DFT results

r²SCAN+D3(BJ) run on PtZrS2Se2 in Pm, two-dimensional structure, number of layers: 1 finished: mean distance to the nearest neighbour = 2.479 Å, height between the outermost atoms = 3.129 Å, lattice constant a = 3.664 Å, lattice constant b = 6.076 Å